{"formula": "otherwise Cl-covered Si(001)-2×1", "case": "reaction GeH4(g) → GeH3* + H* (dissociative adsorption) at the two atoms of one dimer (bare Si and bare Si), 2.36 nm² cell", "xc": "transition-state theory on r²SCAN+rVV10", "remark": "this method missed its lab check on barriers", "log10 of the rate constant in s⁻¹ from the adsorbed state at 800 °C": 11.1, "log10 of the rate constant in s⁻¹ from the adsorbed state at 1000 °C": 11.3}
{"formula": "OH-terminated α-cristobalite SiO2(101), 4.9 single SiOH/nm²", "case": "reaction O-Hf(NEtMe)3* + H2O2 → O-Hf(NEtMe)2(OOH)* + HNEtMe (co-reactant's ligand exchange; following O-H* + Hf(NEtMe)4 → O-Hf(NEtMe)3* + HNEtMe; the grafted Hf is bonded to one O and one OH of the surface), 1.63 nm² cell", "xc": "transition-state theory on HSE06-D3(BJ)//r²SCAN+rVV10", "remark": "r2SCAN+rVV10 missed its lab check on barriers; a barrierless path may exist", "log10 of the rate constant in s⁻¹ from the adsorbed state at 100 °C": 10.2, "log10 of the rate constant in s⁻¹ from the adsorbed state at 200 °C": 10.6, "log10 of the rate constant in s⁻¹ from the adsorbed state at 300 °C": 10.9, "log10 of the rate constant in s⁻¹ from the adsorbed state at 400 °C": 11.0}